RPBE-D3//r²SCAN+rVV10 run on atomic Cl adsorbed on amorphous SiO2 with 4.1 Si-CH3 per nm², coverage 0.69 per nm² (remark: not checked against measurements; one small patch, and a learned potential made the glass; at best metastable, as a reacted form is lower in r2SCAN+rVV10) finished: ΔE_ads (negative means binding) = -0.38 eV, adsorption energy referenced to half a gas-phase Cl2 molecule = 0.92 eV
HSE06 (relaxed in HSE06) run on an interstitial O2 molecule in amorphous In-Ga oxide (In:Ga = 1:2), at a site beside a void where it rests at charge 0 as a triplet O2 molecule, with O bonded to no metal, and O bonded to no metal (remark: a learned potential made the glass; not checked against measurements, and a related check on crystals missed; one site in one model) finished: effective electron correlation energy (U) = 0.84 eV
DFT-PBEsol run on interfacial N at coincident Ru(0001)/3C-SiC(111) (Si-terminated), 0.76 nm² of interface per solute atom, surface cell ratio 4:3, relative rotation 30°, residual SiC strain 1.4% / 1.4% (remark: not checked against measurements; an idealized interface, with no sites tried inside the SiC) finished: ΔE_seg for the lowest-energy segregation site, bulk Ru interstitial reference (negative = attractive) = -1.65 eV
HSE06-D3(BJ)//r²SCAN+rVV10 run on clean Si(001)-(2×1), reaction C2H2(g) → C2H2* (addition to dangling bonds; one C atom bonds to each site) at the two atoms of one dimer (bare Si and bare Si), in-plane supercell area 2.36 nm² (remark: r2SCAN+rVV10 missed its lab check on barriers; a barrierless path may exist) finished: activation barrier from the adsorbed state = 0.08 eV, ΔE‡ measured from the infinitely separated reactants = -0.66 eV, backward reaction barrier = 2.40 eV
RPBE//rev-vdW-DF2 run on Al(hfac)Cl2 adsorbed on Al-terminated θ-CuAl2(001), hfac: hexafluoroacetylacetonate (remark: the same calculation in rev-vdW-DF2 missed its lab check) finished: binding energy to the surface (negative if bound) = -0.77 eV, formation energy (against Al(s), HCl(g), H2O(g), CH4(g), HF(g) and H2(g)) = 6.93 eV
r²SCAN+rVV10 run on hydroxylated monoclinic HfO2(001), with 7.6 bridging OH per nm², band of the O-H stretch of hydrogen-bonded OH bonded to two Hf (the higher in wavenumber of 2 such; one mode per cell) at the reacting site after the step O-H* + SiMe3(NMe2) → O-SiMe3* + HNMe2, 1.1 nm² cell (remark: such values missed their lab check in r2SCAN+rVV10; the product may have lower forms) finished: ω_harm = 3340 cm⁻¹, harmonic frequency ω of the deuterated analog (D for H) = 2433 cm⁻¹
transition-state theory on rev-vdW-DF2//r²SCAN+rVV10 run on amorphous Al2O3 with 7.2 OH per nm², tetrakis(dimethylamido)molybdenum adsorbed on a full inhibitor layer of bis(dimethylamino)dimethylsilane (bound by SiMe2(NMe2)2 + H* → SiC4H12N* + C2H7N; 1.8 per nm²), 1.11 nm² cell, gas at 10 Pa (remark: not checked against measurements; one patch of a glass that a learned potential made; the slab has a lower form; with estimated vibrations) finished: log₁₀ of the equilibrium fractional surface coverage of the undissociated molecule at 250 °C, reactions excluded = -10.2
r²SCAN with HSE06 band edges run on tetragonal perovskite lead titanate, point defect Al_i, under the most favourable growth conditions for the dopant, Δμ_Al = -4.23 eV relative to the elemental phase (remark: a lower state may be missing; not checked against measurements) finished: formation energy E_f of the defect with charge +3 for a Fermi level at the top of the valence band = -2.50 eV, formation energy E_f of the defect with charge +2 for a Fermi level at the top of the valence band = 0.26 eV, E_form (EF at midgap) = 2.09 eV
DFT (LDA) run on monoclinic (P21/c) ZrO2 with Y on 6.25% of the cation sites and compensating vacancies on 1.56% of the O sites, with the dopants filling adjacent cation planes in turn, normal to the polar phase's b axis, stress-free, Zr30Y2O63 cell (remark: not checked against measurements) finished: computed bandgap (counting any defect levels) = 3.47 eV
B2GP-PLYP-D3(BJ)//ωB97X-D3(BJ) run on the gas-phase dissociation SiCl2(OSiMe3) → SiCl(OSiMe3) + Cl (remark: not checked against measurements) finished: bond cleavage energy at 0 K = 2.79 eV
RPBE//rev-vdW-DF2 run on Mo(NH2)I3* → MoI3* + NH2* on the Mo/N-terminated β-Mo2N(001) surface (remark: this method puts whole depositions too far uphill; the program warned about an electronic state; close to its periodic image, so may depend on the cell's size) finished: reaction energy with each species adsorbed separately = 0.76 eV
rev-vdW-DF2//r²SCAN+rVV10 run on restructured pre-fluorinated wurtzite ZnO(10-10) carrying F, following adsorption of 6.0 HF nm⁻², 1.34 nm² slab cell (remark: a rebuilt layer, which a real surface needn't reach) finished: vacuum potential energy step change from the unmodified surface, relative to the deep-slab potential = -0.43 eV
rev-vdW-DF2 run on 5-layer stack of WSe2 in AbA BcB CbC AcA CbC stacking, bottom-up stacking notation, uppercase anions (remark: not checked against measurements) finished: E_VBM − E_vac (top side) = -5.104 eV, CB edge position vs. top vacuum level = -4.052 eV
optB88-vdW//r²SCAN+rVV10 run on amorphous Si3N4 with 4.3 NH2 and 4.3 NH per nm², inhibitor layer of benzenethiol (bound by PhSH + NH2* → C6H5S* + NH3), 1.16 nm² cell (remark: r2SCAN+rVV10 missed its lab check on layers' densities and losses; one patch of a glass that a learned potential made; the slab has a lower form; this layer may not form) finished: ΔE_rxn per added molecule, 0 → 0.9 nm⁻² = -0.53 eV, ΔE_rxn per added molecule, 0.9 → 1.7 nm⁻² = -0.51 eV, ΔE_rxn per added molecule, 1.7 → 2.6 nm⁻² = -0.44 eV, ΔE_rxn per added molecule, 2.6 → 3.4 nm⁻² = -0.03 eV, ΔE_rxn per added molecule, 3.4 → 4.3 nm⁻² = 0.76 eV
DFT-r2SCAN run on interstitial Al atom in OSG (SiCOH) with two methyl groups per three Si atoms, q = +1, average of the lowest-energy sites of the cells (remark: the glass is a bond-switching model) finished: Bader partial charge of aluminum = 2.46 e, net spin magnetization = 0 Bohr magnetons
harmonic transition-state theory on optB88-vdW//rev-vdW-DF2 run on the reaction Co(Me-amd)2* → Co(Me-amd)* + Me-amd* on Co/Si-terminated CoSi(100), Me-amd: N,N'-dimethylacetamidinate (remark: the same calculation in rev-vdW-DF2 missed its lab check on barriers; the barrier may be far too high, as the path may not begin at the reactant's lowest pose; DFT didn't follow the whole path) finished: log10 kf(200 °C) in s⁻¹ = -1.9, log10 kf(300 °C) in s⁻¹ = 0.8, log10 kf(400 °C) in s⁻¹ = 2.7, base-10 logarithm of the per-site reverse rate constant in s⁻¹ at 300 °C and unit coverages = -0.8, log10 of the reaction probability per incident gas molecule at 300 °C = 0.0
r²SCAN+rVV10 on r²SCAN geometries run on ruthenium (Ru) (#194), (0001) cleavage through a layer of substitutional Ca on Ru sites, 3.95 Ca atoms/nm² (1 per 4 primitive surface cells), charge-neutral supercell, cleaved between atomic layers 2.13 Å apart (remark: not checked against measurements) finished: energy per unit cross-sectional area to cleave into two relaxed surfaces = 4.19 J/m2
LAK on r²SCAN geometries run on amorphous In-Ga oxide (In:Ga = 2:1), In atom (bonded to 5 O and 1 H; to 6 O without the defect; 2.13 Å from the defect) at an O vacancy holding two H (charge 0; as two H on metals; the missing O was bonded to 4 In; nearest metals In at 2.1 Å, In at 2.2 Å, In at 2.6 Å, In at 2.6 Å and In at 3.5 Å) (remark: such values missed their lab check, which had only other elements; a learned potential made the glass) finished: ¹¹⁵In NQCC (C_Q) = -129 MHz
ωB97X-D3(BJ) run on gaseous IrH(CO)4⁺, doublet, cation of: tetracarbonylhydridoiridium finished: Ir–H distance = 1.602 Å, minimum Ir–C distance between central atom and ligand = 1.983 Å, maximum Ir–C distance (central atom to ligand) = 2.058 Å, smallest ∠(C–Ir–C) = 95 degrees, largest carbon–iridium–carbon bond angle = 161 degrees, C-Ir-H bond angle (min.) = 84 degrees
B2GP-PLYP-D3(BJ)//ωB97X-D3(BJ) run on F-atom loss on electron ionization of gaseous TiF2Cl2 (products: TiFCl2⁺ + F + 2 e⁻) (remark: not checked against measurements) finished: thermochemical threshold Eth(0 K) = 14.54 eV
r²SCAN+rVV10//rev-vdW-DF2 run on adlayer of acac on Ru/Si-terminated CsCl-type RuSi(110), 1.7 nm² cell, acac: acetylacetonate (remark: not checked against measurements) finished: adlayer formation energy per adsorbate at 0.6 nm⁻², from CH4(g), H2O(g) and H2(g) = 5.15 eV, adlayer formation energy per adsorbate at 1.2 nm⁻², from CH4(g), H2O(g) and H2(g) = 5.10 eV, adlayer formation energy per adsorbate at 1.8 nm⁻², from CH4(g), H2O(g) and H2(g) = 5.17 eV, adlayer formation energy per adsorbate at 2.4 nm⁻², from CH4(g), H2O(g) and H2(g) = 5.17 eV, adlayer formation energy per adsorbate at 2.9 nm⁻², from CH4(g), H2O(g) and H2(g) = 5.24 eV, adlayer formation energy per adsorbate at 3.5 nm⁻², from CH4(g), H2O(g) and H2(g) = 5.48 eV
DFT-r2SCAN run on amorphous InGaZnO4 cooled from the melt at 270 K/ps, Ga atom (bonded to 4 O; 3.61 Å from the defect) at an O vacancy holding two H (charge +2; as one H on metal and a hydroxyl; the missing O was bonded to 2 In and 2 Zn; nearest metals Zn at 1.7 Å, Zn at 1.9 Å, In at 2.9 Å, In at 3.4 Å and Ga at 3.5 Å) (remark: not checked against measurements; a learned potential made the glass; includes a lasting rearrangement of the glass; without the cell's charged background, about 0.2 eV higher per unit of positive charge; with the core hole its sign may differ) finished: initial-state Ga 1s core-level shift (CLS) from the mean Ga binding energy in the defect-free film = -0.22 eV, change in the atom's initial-state Ga 1s binding energy on introducing the defect = -0.11 eV
ωB97M-V/SMD//B3LYP-D4 run on aqueous cleavage of the Si-P bond of SiH2(OH)-PH2 (a cluster model of phosphorus-doped silicon) by F⁻, plus 3 explicit H2O, etchant conc. 1 M, proceeding associatively (remark: this method missed its lab check) finished: effective activation Gibbs energy at 25 °C (maximum rise above the lowest preceding minimum, reactants included) = 41.4 kJ/mol, log₁₀(k_TST/s⁻¹) per bond (25 °C, [etchant] = 1 M) = 5.5, log10 of the dilute-limit bimolecular TST rate constant per bond in M⁻¹ s⁻¹ at 25 °C = 5.5
rev-vdW-DF2 run on H2 adsorbed on Rh(111) precovered with 11.9 O per nm², 1.01 nm² cell finished: q_ads (Bader) = 0.09 e, ΔWF on adsorption = -0.31 eV, maximum harmonic vibrational wavenumber of the adsorbate = 3019 cm⁻¹
r²SCAN with spin–orbit coupling + Boltzmann transport with a constant mean free path run on CaIr3Si7 (#167), at the r2SCAN equilibrium geometry (remark: the same calculation in r2SCAN missed its lab check) finished: ordinary RH at 295 K (H ∥ a, low-field limit, negative if electron-like) = 2.79 ×10⁻¹⁰ m³/C, low-field ordinary Hall coefficient RH at 295 K for B ∥ c = 6.73 ×10⁻¹⁰ m³/C, directionally averaged low-field Hall coefficient R0 at T = 295 K = 4.10 ×10⁻¹⁰ m³/C
HISS run on near-interfacial V_O in an amorphous Al2O3/InGa3Zn2O8 bilayer, both layers amorphous, a-InGa3Zn2O8 side, 2.4 Å from interface 1, local coordination 2 Ga + 2 Zn, Fermi level at the valence band maximum of a-InGa3Zn2O8, O2 molecule reference (remark: one site in one model; includes a wider rearrangement of the stack; not converged with the cell's size; not checked against measurements) finished: formation energy of the defect with charge q = +1 = 1.04 eV, formation energy of the defect with charge q = 0 = 4.25 eV
r²SCAN with semicore states run on amorphous-phase Ga2O3, O atom (bonded to 3 Ga at 1.87 to 1.97 Å), defect-free, melt-quenched sample 3 (remark: such values missed their lab check; a learned potential made the glass) finished: NQCC C_Q for ¹⁷O = 5.80 MHz
LAK with a full core hole on r²SCAN geometries run on amorphous mixed oxide of indium, gallium and zinc in the atomic proportions 1:1:2, O atom (neighbours Zn at 1.94 Å (which has 4 O), Zn at 1.97 Å (4 O), Zn at 1.99 Å (4 O), In at 2.25 Å (6 O)), defect-free quenched configuration #3, spectral broadening 1 eV, measured ZnO peak used as the energy calibration standard (remark: such values missed their lab check; a learned potential made the glass) finished: oxygen K-edge photoabsorption onset (defined by σ reaching 0.25 Mb) = 532.05 eV, O K-edge absorption centroid position in the 528–548 eV window = 538.61 eV, O K-edge XANES peak energy (peak 1 of 3) = 534.9 eV, photon energy of O K-edge absorption peak 2 of 3 = 537.1 eV, energy of the 3rd of 3 absorption maxima at the oxygen K edge = 545.7 eV
r²SCAN on r²SCAN+rVV10 geometries run on amorphous SiOCN with 11 at.% H (Si40O40N18C10H14 model), one Kr atom (remark: not checked against measurements; the glass is a bond-switching model) finished: energy barrier for permeation from the gas phase to the highest saddle point on the most favourable path through the glass, median across 5 simulation cells = 1.80 eV, median diffusion activation energy ED (5 cells, maximum along the most favourable pathway through the glass, measured from the most stable site) = 1.87 eV
DFT-r2SCAN run on yttrium-doped wurtzite Al0.67Sc0.33N (8.33% of cation sites), (0001) film, +2% biaxial strain, one Al28Sc16Y4N48 SQS (remark: the same calculation in r2SCAN+rVV10 missed its lab check) finished: ε∞ (E ⊥ c) = 5.23, ε∞ (E ∥ c) = 5.47
transition-state theory on rev-vdW-DF2//r²SCAN+rVV10 (no better than guessing on published processes) run on amorphous WO3 with 4.1 OH per nm² (a model of tungsten's native oxide) versus amorphous SiO2 with 4.1 OH per nm², initial uptake of MoO2Br2 with no inhibitor, precursor at 10 Pa (remark: this method missed its lab check on sticking probabilities; first steps on ideal surfaces, not a film's selectivity; one patch of a glass that a learned potential made; the limits are for a further step that takes 1 s or no time; the slab has a lower form; this approach missed its lab check on selectivity) finished: lower bound on log₁₀(r_W,ox/r_SiO2) for oxidized W at 250 °C = -1.9, lower bound on log₁₀(r_W,ox/r_SiO2) for oxidized W at 400 °C = -1.5, lower bound on log₁₀(r_W,ox/r_SiO2) for oxidized W at 550 °C = -1.2, upper limit of log10 of the uptake rate on oxidised W over that on SiO2 at 250 °C = 3.3, upper limit of log10 of the uptake rate on oxidised W over that on SiO2 at 400 °C = 2.6, upper limit of log10 of the uptake rate on oxidised W over that on SiO2 at 550 °C = 2.1
rev-vdW-DF2 run on Al(dmap)Cl2 adsorbed on Al/Ni-terminated NiAl(110), dmap: 1-dimethylamino-2-propoxide (remark: an adsorbate has partly split) finished: intramolecular C–O bond length of the adsorbed species = 1.45 Å, intramolecular Al–N bond length of the adsorbed species = 2.10 Å, intramolecular C–N bond length of the adsorbed species = 1.49 Å, max. Al-Cl bond length (adsorbate) = 2.68 Å